| compound | case | functional | remark | isotropic ⁶⁷Zn hyperfine coupling constant [MHz] | ⁶⁷Zn hyperfine principal value (smallest in magnitude) [MHz] | ⁶⁷Zn hyperfine principal value (intermediate in magnitude) [MHz] | ⁶⁷Zn hyperfine tensor eigenvalue of greatest magnitude [MHz] |
|---|---|---|---|---|---|---|---|
| amorphous phase of In-Ga-Zn-O with 1:1:2 cation stoichiometry | Zn atom (neighbours O at 1.88, 1.91 and 1.94 Å; H at 1.73 Å; nearest metal Ga at 2.85 Å; 1.73 Å from the defect) at interstitial H (charge 0; as H on metal; nearest metals Zn at 1.7 Å, Zn at 2.0 Å, Ga at 2.6 Å, Ga at 3.3 Å and In at 3.3 Å) | HSE06 on r2SCAN geometries | a learned potential made the glass; the structure isn't a minimum in HSE06; the isotropic part lacks core polarization; this form is never the stable one in HSE06 | -54.3 | -37.7 | -57.7 | -67.6 |
| amorphous phase of In-Ga-Zn-O with 1:3:6 cation stoichiometry | Zn atom (neighbours O at 1.90 and 1.92 Å; nearest metal Zn at 2.83 Å; 1.67 Å from the defect) with the most spin in its sphere at an O vacancy (charge +1; the missing O was bonded to 1 Ga and 3 Zn; nearest metals Zn at 1.7 Å, Zn at 1.7 Å, Zn at 2.5 Å, Ga at 2.8 Å and Zn at 3.1 Å) | r²SCAN | not checked against measurements; a learned potential made the glass; the isotropic part lacks core polarization; this form is never the stable one in HSE06 | 448 | 437 | 441 | 466 |
| a-InGaZnO4 obtained at a quenching rate of 270 K ps⁻¹ | Zn atom (neighbours O at 1.94, 2.07 and 2.08 Å; nearest metal In at 2.82 Å; 1.66 Å from the defect) with the most spin in its sphere at an O vacancy holding one H (charge 0; as H on metal; the missing O was bonded to 1 In, 1 Ga and 1 Zn; nearest metals Zn at 1.7 Å, In at 2.1 Å, Ga at 2.5 Å, Zn at 3.2 Å and Zn at 3.5 Å) | LAK on r2SCAN geometries | not checked against measurements; a learned potential made the glass; the isotropic part lacks core polarization; this form is never the stable one in HSE06 | 406 | 395 | 396 | 428 |
| amorphous Ga-Zn-O with Ga:Zn = 1:5 | Zn atom (neighbours O at 1.95, 1.97 and 2.06 Å; nearest metal Zn at 2.70 Å; 1.8 Å from the defect) at an O vacancy (charge +1; the missing O was bonded to 1 Ga and 2 Zn; nearest metals Zn at 1.5 Å, Zn at 1.8 Å, Ga at 2.9 Å, Zn at 3.0 Å and Zn at 3.5 Å) | LAK on r2SCAN geometries | not checked against measurements; a learned potential made the glass; it may ionize in a larger cell; the isotropic part lacks core polarization; this form is never the stable one in HSE06 | 146 | 137 | 147 | 155 |
| amorphous In-Zn-O with In:Zn = 1:3 | Zn atom (neighbours O at 1.94, 1.95, 2.03 and 2.04 Å; H at 1.85 Å; nearest metal In at 2.85 Å; 1.85 Å from the defect) at interstitial H (charge 0; as H on metal; nearest metals Zn at 1.8 Å, Zn at 2.0 Å, In at 2.3 Å, In at 3.0 Å and Zn at 3.1 Å) | LAK on r2SCAN geometries | a learned potential made the glass; the structure isn't a minimum in HSE06; the isotropic part lacks core polarization; this form is never the stable one in HSE06 | -42.8 | -35.1 | -39.2 | -54.1 |
| amorphous phase of In-Ga-Zn-O with 1:3:2 cation stoichiometry | Zn atom (neighbours O at 2.00, 2.06, 2.13 and 2.17 Å; H at 1.85 Å; nearest metal Ga at 3.01 Å; 1.85 Å from the defect) at interstitial H (charge 0; as H on metal; nearest metals Zn at 1.9 Å, Zn at 2.5 Å, Ga at 2.5 Å, Zn at 2.7 Å and Ga at 3.0 Å) | LAK on r2SCAN geometries | a learned potential made the glass; the structure isn't a minimum in HSE06; the isotropic part lacks core polarization; this form is never the stable one in HSE06 | -21.4 | -4.5 | -26.8 | -32.9 |
| amorphous Ga-Zn-O with Ga:Zn = 1:1 | Zn atom (neighbours O at 1.84, 1.89 and 2.13 Å; nearest metal Ga at 2.72 Å; 2.14 Å from the defect) at an O vacancy holding one H (charge 0; as H on metal; the missing O was bonded to 2 Ga and 2 Zn; nearest metals Ga at 1.6 Å, Ga at 1.7 Å, Zn at 2.1 Å, Zn at 2.4 Å and Zn at 2.9 Å) | LAK on r2SCAN geometries | not checked against measurements; a learned potential made the glass; the isotropic part lacks core polarization; this form is never the stable one in HSE06 | 96.0 | 86.0 | 89.0 | 114 |
| amorphous Ga-Zn-O with Ga:Zn = 1:2 | Zn atom (neighbours O at 1.95, 1.96, 2.02 and 2.10 Å; H at 1.86 Å; nearest metal Zn at 2.88 Å; 1.86 Å from the defect) at interstitial H (charge 0; as H on metal; nearest metals Zn at 1.9 Å, Zn at 1.9 Å, Zn at 2.8 Å, Ga at 2.9 Å and Ga at 3.4 Å) | LAK on r2SCAN geometries | a learned potential made the glass; the structure isn't a minimum in HSE06; the isotropic part lacks core polarization; this form is never the stable one in HSE06 | -37.2 | -22.9 | -40.0 | -48.8 |
| amorphous In-Zn-O with In:Zn = 1:5 | Zn atom (neighbours O at 1.92, 1.92 and 2.04 Å; nearest metal Zn at 2.69 Å; 1.98 Å from the defect) at an O vacancy (charge +1; the missing O was bonded to 1 In and 3 Zn; nearest metals Zn at 2.0 Å, In at 2.0 Å, Zn at 2.3 Å, Zn at 2.4 Å and Zn at 3.6 Å) | LAK on r2SCAN geometries | not checked against measurements; a learned potential made the glass; the isotropic part lacks core polarization; this form is never the stable one in HSE06 | 79.0 | 69.0 | 73.0 | 94.0 |
| amorphous Ga-Zn-O with Ga:Zn = 5:1 | Zn atom (neighbours O at 1.90, 1.93, 2.00 and 2.09 Å; nearest metal Ga at 2.85 Å; 5.06 Å from the defect) at an O vacancy (charge +1; the missing O was bonded to 2 Ga and 1 Zn; nearest metals Ga at 1.7 Å, Ga at 2.5 Å, Zn at 2.8 Å, Ga at 3.4 Å and Ga at 3.6 Å) | LAK on r2SCAN geometries | not checked against measurements; a learned potential made the glass; it may ionize in a larger cell; the isotropic part lacks core polarization; this form is never the stable one in HSE06 | 21.9 | 21.2 | 21.6 | 22.8 |
| amorphous In-Zn-O with In:Zn = 1:1 | Zn atom (neighbours O at 1.92, 1.97, 2.00 and 2.12 Å; H at 1.76 Å; nearest metal Zn at 2.88 Å; 1.76 Å from the defect) at interstitial H (charge 0; as H on metal; nearest metals Zn at 1.8 Å, Zn at 1.8 Å, In at 3.6 Å, In at 3.6 Å and Zn at 3.6 Å) | r²SCAN | a learned potential made the glass; the isotropic part lacks core polarization; this form is never the stable one in HSE06 | -61.1 | -51.3 | -52.1 | -80.0 |
| amorphous phase of In-Ga-Zn-O with 2:1:2 cation stoichiometry | Zn atom (neighbours O at 1.91, 1.95, 2.03 and 2.03 Å; H at 1.78 Å; nearest metal In at 2.91 Å; 1.78 Å from the defect) at an O vacancy holding two H (charge +1; as two H on metals; the missing O was bonded to 3 In and 1 Zn; nearest metals In at 2.0 Å, Zn at 2.1 Å, In at 2.3 Å, In at 2.5 Å and Zn at 3.6 Å) | LAK on r2SCAN geometries | a learned potential made the glass; the structure isn't a minimum in HSE06; the isotropic part lacks core polarization; this form is never the stable one in HSE06 | -55.9 | -36.3 | -60.5 | -71.1 |
| amorphous phase of In-Ga-Zn-O with 3:1:2 cation stoichiometry | Zn atom (neighbours O at 1.95, 1.95 and 1.98 Å; H at 1.68 Å; nearest metal Ga at 3.15 Å; 1.68 Å from the defect) at interstitial H (charge 0; as H on metal; nearest metals Zn at 1.7 Å, Zn at 1.8 Å, Zn at 3.0 Å, In at 3.6 Å and In at 3.7 Å) | LAK on r2SCAN geometries | a learned potential made the glass; the structure isn't a minimum in HSE06; the isotropic part lacks core polarization; this form is never the stable one in HSE06 | 15.6 | 3.9 | 16.0 | 26.8 |
| amorphous phase of In-Ga-Zn-O with 1:2:1 cation stoichiometry | Zn atom (neighbours O at 1.90, 1.94 and 1.99 Å; nearest metal Zn at 2.91 Å; 1.95 Å from the defect) at an O vacancy holding one H (charge 0; as H on metal; the missing O was bonded to 2 In, 1 Ga and 1 Zn; nearest metals In at 1.7 Å, Zn at 1.9 Å, Ga at 2.5 Å, In at 2.7 Å and Zn at 3.9 Å) | r²SCAN | not checked against measurements; a learned potential made the glass; the isotropic part lacks core polarization; this form is never the stable one in HSE06 | 183 | 173 | 176 | 200 |
| amorphous phase of In-Ga-Zn-O with 1:1:4 cation stoichiometry | Zn atom (neighbours O at 1.91, 1.98 and 2.01 Å; nearest metal Zn at 2.84 Å; 1.88 Å from the defect) at an O vacancy (charge +1; the missing O was bonded to 1 Ga and 2 Zn; nearest metals Ga at 1.7 Å, Zn at 1.9 Å, Zn at 2.8 Å, Ga at 3.3 Å and Zn at 3.4 Å) | r²SCAN | not checked against measurements; a learned potential made the glass; the isotropic part lacks core polarization; this form is never the stable one in HSE06 | 154 | 144 | 147 | 170 |
| amorphous Ga-Zn oxide (Ga:Zn = 2:1) | Zn atom (neighbours O at 1.90, 1.90 and 1.95 Å; nearest metal Zn at 2.99 Å; 2.35 Å from the defect) at an O vacancy (charge +1; the missing O was bonded to 2 Ga and 1 Zn; nearest metals Ga at 1.8 Å, Zn at 2.4 Å, Ga at 3.0 Å, Ga at 3.1 Å and Ga at 3.2 Å) | r²SCAN | not checked against measurements; a learned potential made the glass; the isotropic part lacks core polarization; this form is never the stable one in HSE06 | 6.7 | 5.2 | 6.0 | 8.9 |
| amorphous phase of In-Ga-Zn-O with 5:1:6 cation stoichiometry | Zn atom (neighbours O at 1.87, 1.91, 1.94 and 2.07 Å; H at 1.76 Å; nearest metal Zn at 2.79 Å; 1.76 Å from the defect) at interstitial H (charge 0; as H on metal; nearest metals Zn at 1.6 Å, Zn at 1.8 Å, Zn at 2.4 Å, Zn at 3.2 Å and Zn at 3.3 Å) | r²SCAN | a learned potential made the glass; the structure isn't a minimum in HSE06; the isotropic part lacks core polarization; this form is never the stable one in HSE06 | -56.3 | -30.7 | -56.4 | -81.7 |